{"compound": "tetragonal AuAg2In", "space_group": "I-4m2, tetragonal", "method": "rVV10", "remark": "doubtful: it includes the strain energy of another functional's geometry", "formation enthalpy [eV per atom]": -0.07}
{"compound": "tetragonal LaRh2Si2N(100) surface", "space_group": "I4/mmm, tetragonal", "system": "thickness t = 8.0 Å", "method": "HSE12s", "remark": "doubtful: it includes the strain energy of another functional's geometry", "surface energy [J/m²]": 1.88}
{"compound": "Cs2Ga2As2O", "space_group": "C2/m", "method": "r2SCAN meta-GGA", "conduction-band effective mass [m_e]": 0.30}
{"compound": "orthorhombic CaScCuS2Te", "space_group": "Cmcm, orthorhombic", "system": "Te_Cu⁰, 36-atom cell, μi = μi(pure element)", "method": "r²SCAN+SOC", "remark": "doubtful: it includes the strain energy of another functional's geometry", "energy of formation [eV]": 3.95}
{"compound": "tetragonal Ta8VMo3", "space_group": "I4mm, tetragonal", "method": "MACE-MPA-0 (machine-learned potential)", "bulk modulus K [GPa]": 232}
{"compound": "orthorhombic Y3Ni(110) surface", "space_group": "Pnma, orthorhombic", "system": "thickness t = 8.3 Å", "method": "DFT-LDA", "remark": "doubtful: it includes the strain energy of another functional's geometry", "surface energy [J/m²]": 1.46}
{"compound": "tetragonal Pt4ZnAl3", "space_group": "I4/mmm, tetragonal", "method": "r2SCAN meta-GGA", "lattice parameter along the a axis [Å]": 4.011, "cell length c [Å]": 14.21, "D_calc [g/cm3]": 13.46, "mean nearest-neighbour distance [Å]": 2.653, "minimum interatomic distance [Å]": 2.635}
{"compound": "LaNi6Si4", "space_group": "P-6m2", "system": "Ga substituting for Si (9-fold site), 1 in 12", "method": "TM", "average DOS within approximately ±0.4 eV of the Fermi level [states/eV per atom]": 0.576}
{"compound": "monoclinic Rb2BaCd2Se3S", "space_group": "Cm, monoclinic", "method": "HSE06 hybrid DFT", "calculated Eg [eV]": 2.30}
{"compound": "tetragonal Ta3Mo5(100) surface", "space_group": "I4mm, tetragonal", "system": "thickness t = 6.7 Å", "method": "PET-OMAD-S (machine-learned potential)", "surface energy [J/m²]": 2.98}
{"compound": "tetragonal WRhPt14", "space_group": "P4/mmm, tetragonal", "system": "V_Pt⁰ (site 1 of 5), cell size N_atoms = 32", "method": "HSE06 hybrid DFT", "average DOS within approximately ±0.4 eV of the Fermi level [states/eV per atom]": 0.916}
{"compound": "Mg3IrCu2", "space_group": "P-3m1", "system": "neutral Cu-on-Mg antisite (next to 5 Cu and 3 Ir), 48-atom cell", "method": "r2SCAN meta-GGA", "average DOS within approximately ±0.4 eV of the Fermi level [states/eV per atom]": 0.305}
{"compound": "NaCoF3", "space_group": "Pnma", "system": "(100) surface, 11.2 Å film", "method": "r2SCAN meta-GGA", "remark": "not the ground state", "net magnetic moment μ [μ_B/atom]": 0.60}
{"compound": "Ni2As", "space_group": "Fm-3m", "method": "DFT-LDA", "calculated Eg [eV]": 0.00}
{"compound": "monoclinic Sr2Pd4As3", "space_group": "C2, monoclinic", "system": "B_i⁰, 36-atom cell, μi = μi(pure element)", "method": "DFT (PBEsol)", "energy of formation [eV]": 0.66}
{"compound": "triclinic Ta2WSnS8", "space_group": "P1, triclinic", "system": "Se_S (site 4 of 8), substitution level 1/16", "method": "DFT-LDA", "remark": "doubtful: it includes the strain energy of another functional's geometry", "ΔE_sub [eV]": 0.47}
{"compound": "rhombohedral Li3CuCl4", "space_group": "R3m, rhombohedral", "system": "Br_Cl (site 4 of 4), substitution level 1/16", "method": "r2SCAN meta-GGA", "lattice parameter along the a axis [Å]": 3.859, "cell length c [Å]": 37.70, "mean dopant–neighbour distance over the 4 closest atoms [Å]": 2.461, "relative change in volume per atom [%]": 1.160}
{"compound": "trigonal Al3PAsSb", "space_group": "P3m1, trigonal", "system": "V_As⁰ (site 2 of 2), 48-atom cell, μi = μi(pure element)", "method": "r2SCAN meta-GGA", "remark": "doubtful", "energy of formation [eV]": 4.17}
{"compound": "NiCu5Al4", "space_group": "Cm", "system": "neutral Al vacancy (next to 2 Al, 8 Cu and 1 Ni), 30-atom cell", "method": "HSEsol", "average DOS within approximately ±0.4 eV of the Fermi level [states/eV per atom]": 0.265}
{"compound": "Cu2ZnSnS4", "space_group": "I-4", "method": "GW (G₀W₀@r²SCAN)", "calculated largest energy gap near the Fermi level [eV]": 0.605, "calculated E_LUMO − E_HOMO [eV]": 0.605}
{"compound": "monoclinic ZnMoO4", "space_group": "P21/c, monoclinic", "method": "HSE06 hybrid DFT", "formation enthalpy [eV per atom]": -1.85, "measured": "ZnMoO4 (P-1): formation enthalpy -1139.7 kJ/mol"}
{"compound": "cubic Fe14CoPt", "space_group": "Pm-3m, cubic", "system": "Co_Fe⁰ (site 1 of 3), cell size N_atoms = 32", "method": "r2SCAN meta-GGA", "average DOS within approximately ±0.4 eV of the Fermi level [states/eV per atom]": 0.538, "spin polarisation in the vicinity of the Fermi level [%]": -50.26, "total spin moment ms of the cell [μB]": 79.23, "largest atomic spin magnetic moment [μB]": 2.924}
{"compound": "tetragonal YPd5Si", "space_group": "P4/mmm, tetragonal", "system": "Si_Pd⁰ (11-fold site), 28-atom cell, μi = μi(pure element)", "method": "LAK", "remark": "doubtful: it includes the strain energy of another functional's geometry", "energy of formation [eV]": 2.06}
{"compound": "tetragonal Ti5Si3", "space_group": "I4/mcm, tetragonal", "system": "B_i⁰, 32-atom cell, Si-rich growth conditions", "method": "DFT (PBEsol)", "energy of formation [eV]": 0.59}